Computed values

| Compound | Symmetry | Functional | Result |
|---|---|---|---|
| orthorhombic BaS2Sn | Pnma | r2SCAN+rVV10 | VB1–VB2 splitting 0.09 eV |
| K2CeCuCl8 | P-1 | r2SCAN+rVV10 | m*_DOS (electrons) 34 m_0; conduction band effective density of states Nc at 300 K 4.9e+21 cm⁻³; energy offset of the next same-spin conduction band 0.01 eV; effective mass of holes 14 m_0; DOS effective mass m*_DOS (holes) 9.3 m_0; valence-band effective DOS at 300 K 7.1e+20 cm⁻³ |
| CrNiAs2 | Pnnm | DFT-r2SCAN | average Bader volume of Cr 10.6 Å^3; average Bader volume of Ni 11.6 Å^3; average Bader volume of As 19.9 Å^3 |
| Ti2Ni2Cu | P4/mbm | DFT-r2SCAN | Drude plasma energy ħΩ_p 3.55 eV; rms electron group velocity at EF 2.86 ×10⁵ m/s; ρλ 12.0 ×10⁻¹⁶ Ω m²; lowest Drude plasma frequency 2.95 eV; maximum plasma energy ħω_p 4.51 eV; ρ × λ (best axis) 8.77 ×10⁻¹⁶ Ω m² |
| La2Au2Zn15 | R-3m | DFT-r2SCAN | Zn–Zn nearest-neighbor distance 2.58 Å; minimum Au–Zn interatomic distance 2.73 Å; minimum La–Au interatomic distance 3.08 Å |
| tetragonal HfMnN2 | I41/amd | DFT-r2SCAN | magnetic moment per atom 1.12 Bohr magnetons per atom |
| orthorhombic Au2SnSr2 | Immm | DFT-r2SCAN | compression modulus 53 GPa |
| orthorhombic F8Pb2RbY | Pmmm | DFT-r2SCAN | b-axis electron effective mass 0.56 m_0; electron effective mass me* along the c direction 0.58 m_0; effective electron mass in the a direction 0.58 m_0 |
| tetragonal Ni9ScZn2 | P4/mmm | DFT-r2SCAN | EFG Vzz (Sc) 0.09 ×10²¹ V/m²; asymmetry parameter of the electric field gradient at Sc 0.00; absolute value of the nuclear quadrupole coupling constant of scandium 0.466 MHz; highest-frequency Sc NQR line 0.100 MHz; EFG Vzz (Zn) 0.05 ×10²¹ V/m²; asymmetry parameter of the electric field gradient at Zn 0.00 |
| orthorhombic O4Ra2U | Pbam | r2SCAN+U | calculated lowest direct bandgap 0.65 eV; calculated band gap including spin-orbit coupling 0.53 eV |
| triclinic CaS2O3·6H2O | P-1 | r2SCAN+rVV10 | EFG Vzz (Ca) 1.40 ×10²¹ V/m²; asymmetry parameter of the electric field gradient at Ca 0.65; absolute value of the nuclear quadrupole coupling constant of calcium 1.38 MHz; highest-frequency Ca NQR line 0.283 MHz |
| triclinic O7Pb4Rb2 | P-1 | DFT-HSE06 | calculated band gap 1.92 eV |